DFT results

Q: What does PBE give for Ni₉HoSi₄ (I4/mcm)?
A: The volume is 12.2 Å³ per atom.

Q: What does PBE0@PBE give for WO₃ (Pm3̄m)?
A: The calculated E_g^dir is 3.803 eV.
Measurements on WO3 (P21/c) find a smallest direct gap of 3.5 eV (direct optical gap, photoelectrochemical).

Task: estimate the PBE result for ordered ScGa₀.₅Al₀.₅O₃ (P6̄m2) (-3% (0001) biaxial strain).
Answer: calculated E_g^dir 3.653 eV

Task: estimate the rev-vdW-DF2 result for BiSbSeTe₂ (Cm) (remark: doubtful: it includes the strain energy of another functional's geometry).
Answer: formation energy per atom -0.22 eV atom⁻¹

Q: What does LAK give for ordered PbZr₀.₅Ti₀.₅O₃ (I4mm)?
A: The volume is 14.1 Å³ per atom.

Task: estimate the PW91 result for Cd₂BeS₂Se (P3m1).
Answer: effective mass of electrons 0.16 m_0

Q: What does GFN1-xTB (tight binding) give for ordered Sn₀.₁₂₅Ge₀.₇₅Si₀.₁₂₅ (R3m) (+1% (112̄0) biaxial strain)?
A: The calculated VBM–CBM gap is 0.00 eV.

Q: What does GW (G₀W₀@PBE) give for cubic ZnTe?
A: The calculated VBM–CBM gap is 2.14 eV.
Measurements on it find a band gap of 2.3 eV (300 K).

Task: estimate the PBE result for a 2D form of Nb₂InScS₄Se₄ (+2% equibiaxial in-plane strain).
Answer: avg. NN distance r_NN 2.502 Å, thickness t measured between outermost atomic centres 3.074 Å, min. S–1NN distance 2.343 Å and longest S–X distance (X = first-shell neighbor) 2.783 Å

Q: What does PBE give for VFeO₄ (Immm)?
A: The calculated VBM–CBM gap is 0.00 eV.
Measurements on VFeO4 (phase I, P-1) find a band gap of 2.1 eV.

Task: estimate the r2SCAN result for a 2D form of SnO.
Answer: electron affinity χ 2.39 eV

Task: estimate the PBE+D3 result for CuAgO (Cmme).
Answer: volume 15.5 Å³ per atom